a free-standing (001) film of 4 cation layers cut from polar orthorhombic (Pca21) Hf0.5Zr0.5O2 (polar axis c, Hf and Zr in alternate planes, with 2 H2O taken up on each face per 26 Å² cell, faces named by its polarization as cut) was studied in r2SCAN on r2SCAN+rVV10 geometries (remark: not checked against measurements), where its E_rel of the parent crystal (reference: bulk monoclinic P21/c) equals 55.3 meV per cation.

Within r2SCAN+rVV10, an unsupported 6-cation-layer HfO₂ (110) slab cleaved from the tetragonal P42/nmc phase (indexing cell 3.6 Å × 3.6 Å × 5.2 Å, NH₃ uptake of 1 per 26 Å² per side) (remark: not checked against measurements) is found to have an E_rel of the parent crystal (reference: bulk monoclinic P21/c) of 127.8 meV per cation.